DFT results

formula & symmetry & system & theory & result \\
\hline
Ta$_2$Nb$_2$CN & Imm2, No. 44 & - & r²SCAN & mass density 11.50 g/cc; ⟨d$_{NN}$⟩ 2.103 Å; a-axis lattice constant 4.400 Å; b lattice parameter 4.406 Å; cell length c 8.548 Å; avg. NN distance at the Nb site (3 neighbors) 2.174 Å \\
TaMoSi$_4$C$_6$ & P3m1, No. 156 & - & r²SCAN & mass density 5.595 g/cc; ⟨d$_{NN}$⟩ 1.921 Å; a-axis lattice constant 3.131 Å; cell length c 16.13 Å; avg. NN distance at the Ta site (4 neighbors) 2.066 Å \\
NiAlGe & F-43m, No. 216 & uniaxial [110] strain of +1.6% & r²SCAN & mass density 5.976 g/cc; ⟨d$_{NN}$⟩ 2.419 Å; min. Ni–1NN distance 2.418 Å; distance from nickel to the furthest atom in its first coordination sphere 2.435 Å; average transverse strain -0.434 % \\
Pb$_2$ZnI$_6$ & P-31m, No. 162 & - & HSE06+D3 & mass density 5.577 g/cc; ⟨d$_{NN}$⟩ 2.963 Å; a-axis lattice constant 7.740 Å; cell length c 7.122 Å; avg. NN distance at the Zn site (6 neighbors) 2.888 Å \\
Al$_4$Se$_3$SCl$_4$ & P3m1, No. 156 & - & HSE06+D3 & mass density 2.763 g/cc; ⟨d$_{NN}$⟩ 2.183 Å; a-axis lattice constant 7.482 Å; cell length c 6.431 Å; avg. distance from S to its 3 NNs 2.313 Å; avg. distance from Se to its 3 NNs 2.426 Å \\
Sr$_2$CuGe & R3m, No. 160 & - & r²SCAN & mass density 3.917 g/cc; ⟨d$_{NN}$⟩ 2.855 Å; a-axis lattice constant 4.322 Å; cell length c 24.48 Å; avg. NN distance at the Cu site (3 neighbors) 2.495 Å \\
BaMgAsCl & P4/nmm, No. 129 & - & r²SCAN & mass density 4.078 g/cc; ⟨d$_{NN}$⟩ 2.888 Å; a-axis lattice constant 4.636 Å; cell length c 10.31 Å; avg. NN distance at the Cl site (4 neighbors) 3.053 Å \\
Cu$_2$Zn$_3$O$_5$ & R3m, No. 160 & - & r²SCAN & mass density 5.793 g/cc; ⟨d$_{NN}$⟩ 1.944 Å; a-axis lattice constant 3.194 Å; cell length c 39.23 Å; avg. NN distance at the Cu site (4 neighbors) 1.957 Å \\